Computed values

[r2SCAN-L] Ba2CaB2Se3S3 (P1) (remark: doubtful: it includes the strain energy of another functional's geometry): ΔE_mix vs. C2/m Ba₂CaB₂S₆ and C2/m Ba₂CaB₂Se₆ = 4.067 meV/atom